When the (11-20) surface of TaSi3C4 (P3m1) (4.7 Å film) is calculated with PBE, the density of states within about 0.2 eV of the Fermi level is 0.120 states/eV per atom.

When a film with its surfaces parallel to the (010) planes of Fe2Co (about 8 Å thick ({110} on the underlying cubic axes), with Al for the outermost Fe) is calculated with r2SCAN, the density of states within about 0.2 eV of the Fermi level is 0.522 states/eV per atom, the spin polarisation near the Fermi level is -42.95 % and the largest spin moment on one atom is 2.716 μB.

When the (001) surface of Ti2GeSi3 (P2/c) (8.6 Å film) is calculated with PBE, the density of states within about 0.2 eV of the Fermi level is 0.701 states/eV per atom.

We ran r2SCAN on the (010) NbW surface (Cmmm) (6.8 Å film) and found that its density of states within about 0.2 eV of the Fermi level is 1.029 states/eV per atom.

We ran rev-vdW-DF2 on Ta2MoCo (Fm-3m) and found that its density of states within about 0.2 eV of the Fermi level is 0.742 states/eV per atom, its mean Fermi velocity is 3.323 10⁵ m/s, its spin polarisation near the Fermi level is 40.46 % and its largest spin moment on one atom is 0.923 μB.

We ran PBE on the (001) surface of ScZn2 (I41/amd) (11.8 Å film) and found that its density of states within about 0.2 eV of the Fermi level is 0.772 states/eV per atom.

We ran r2SCAN on a film with its surfaces parallel to the (100) planes of Ni2MnGa (about 8 Å thick ({110} on the underlying tetragonal axes), with W for the outermost Mn) and found that its density of states within about 0.2 eV of the Fermi level is 0.784 states/eV per atom, its spin polarisation near the Fermi level is 10.50 % and its largest spin moment on one atom is 3.564 μB.

When the (010) TaW2Mo surface (Cmm2) (11.3 Å film) is calculated with PBEsol, the density of states within about 0.2 eV of the Fermi level is 0.672 states/eV per atom.

When the (111) Al3Zn surface (Pm-3m) (11.6 Å film) is calculated with LDA (remark: doubtful), the density of states within about 0.2 eV of the Fermi level is 0.440 states/eV per atom.

When a sheet of NbSe2 (P63/mmc) (2 layers) is calculated with PBE+D3(BJ), the density of states within about 0.2 eV of the Fermi level is 0.863 states/eV per atom.

When the (110) FePt2Hg surface (P4/mmm) (4.1 Å film) is calculated with r2SCAN, the density of states within about 0.2 eV of the Fermi level is 0.434 states/eV per atom and the spin polarisation near the Fermi level is -15.70 %.

When Pd5Cu2 (C2/m) is calculated with PBEsol, the density of states within about 0.2 eV of the Fermi level is 1.266 states/eV per atom.

When the (110) CrAu4 surface (I4/m) (13.8 Å film) is calculated with PW91, the density of states within about 0.2 eV of the Fermi level is 0.485 states/eV per atom, the spin polarisation near the Fermi level is 32.85 % and the largest spin moment on one atom is 3.646 μB.

We ran PBEsol on the (100) surface of orthorhombic NiGe (Pnma) (5.3 Å film) (remark: doubtful) and found that its density of states within about 0.2 eV of the Fermi level is 0.662 states/eV per atom.

We ran LDA on the (001) Mo surface (4.7 Å film) and found that its density of states within about 0.2 eV of the Fermi level is 2.174 states/eV per atom.

We ran AM05 on the (110) B2 NiAl surface (8.1 Å film) and found that its density of states within about 0.2 eV of the Fermi level is 0.492 states/eV per atom.

When a sheet of ZrSnS2Se2 (P2/m) (1 layer) is calculated with optB86b-vdW (remark: doubtful), the density of states within about 0.2 eV of the Fermi level is 0.139 states/eV per atom.

We ran PBE on the (010) PdNiGe2 surface (P21/m) (7.1 Å film) and found that its density of states within about 0.2 eV of the Fermi level is 0.494 states/eV per atom.

We ran RPBE on the (0001) surface of 4H-Ag (P63/mmc) (4.8 Å film) (remark: doubtful) and found that its density of states within about 0.2 eV of the Fermi level is 0.299 states/eV per atom.

When CoNiSi2 (Pmn21) is calculated with PBEsol, the density of states within about 0.2 eV of the Fermi level is 0.335 states/eV per atom.

We ran r2SCAN on the (100) TaWMoSi6 surface (Fmm2) (6.8 Å film) and found that its density of states within about 0.2 eV of the Fermi level is 0.730 states/eV per atom.

We ran PBE on the (11-20) MnSb surface (P63/mmc) (6.0 Å film) and found that its density of states within about 0.2 eV of the Fermi level is 0.644 states/eV per atom, its spin polarisation near the Fermi level is 17.61 % and its largest spin moment on one atom is 3.660 μB.

We ran PBE on TaSiC2 (P3m1) and found that its density of states within about 0.2 eV of the Fermi level is 0.492 states/eV per atom, its mean Fermi velocity is 3.259 10⁵ m/s, its shear modulus (Hill average) is 100.9 GPa, its Young's modulus (Hill average) is 258.7 GPa, its elastic constant C11 is 364.8 GPa and its elastic constant C12 is 114.2 GPa.

We ran LDA on In2CTe (R3m) (remark: doubtful) and found that its density of states within about 0.2 eV of the Fermi level is 0.018 states/eV per atom.